DFT results

Crystal & System & Theory & H-Si-I angle [degrees] \\
\hline
gaseous SiHCl2I & name: dichloroiodosilane & ωB97X-D3(BJ) & 110 \\
gaseous SiH2ClI⁻ & doublet, anion of: chloroiodosilane & ωB97X-D3(BJ) & 94 \\